First-principles data

Fe6Co4NiPd in C2/m, #12 by DFT (PBEsol) -> mean distance from Ni to its 14 nearest neighbours 2.625 Å, mean distance from Pd to its 14 nearest neighbours 2.644 Å